Computed values

r²SCAN run on Mg on the Si site at the (114)[1-10] symmetric tilt grain boundary in C11b WSi2, one solute per 0.82 nm² of boundary area (remark: not checked against measurements) finished: energy of the solute at its most stable segregation site minus that on a substitutional site in bulk WSi2 = -0.31 eV
RPBE run on Al substituting for Si at the coincidence interface of tetragonal WSi2(110) with Ti-terminated TiN(111), one solute atom per 0.71 nm², matched at 4:9 surface cells, rotated by 0.2°, TiN strained by 1.2% and 0.4% (remark: not checked against measurements; an idealized interface, with no sites tried inside the TiN) finished: energy of the solute at its most stable segregation site minus that on a substitutional site in bulk WSi2 = 0.12 eV